crystal; case; method; remark; result
Ia-3 phase of In2O3 with arsenic incorporated at 3.12% of its indium sites (9.5×10²⁰ dopants per cm³); periodic array of neutral dopants, site beside 6 O, at the undoped r2SCAN lattice, site symmetry 1, no spin-orbit coupling; LAK on r2SCAN geometries; "not checked against measurements; another form is close in energy, and other methods may prefer it"; "computed ε̄ − EV of the second-lowest in-gap impurity band 1.38 eV; computed onset of the second-lowest impurity band in the band gap above the VBM 1.11 eV; computed top of the second-lowest impurity band in the gap above the valence band edge 1.44 eV; filling of the second-lowest impurity band in the gap 100 %; fraction on the arsenic atom of the second-lowest impurity band in the gap 24 %; fraction on the neighbours of As of the second-lowest impurity band in the gap 57 %"
4H-SiC:Pb (P63mc, [Pb] = 3.0×10²¹ cm⁻³, 6.25% of C sites); periodic array of neutral dopants, site beside 4 Si (hexagonal), at the undoped r2SCAN lattice, site symmetry 3m, no spin-orbit coupling; TASK on r2SCAN geometries; "not checked against measurements; the structure may be peculiar to so small a cell; another form is close in energy, and other methods may prefer it; the doped cell is a semimetal"; "computed ε̄ − EV of the second-lowest in-gap impurity band 2.23 eV; computed onset of the second-lowest impurity band in the band gap above the VBM 1.62 eV; computed top of the second-lowest impurity band in the gap above the valence band edge 3.31 eV; filling of the second-lowest impurity band in the gap 81 %; fraction on the lead atom of the second-lowest impurity band in the gap 32 %; fraction on the neighbours of Pb of the second-lowest impurity band in the gap 24 %"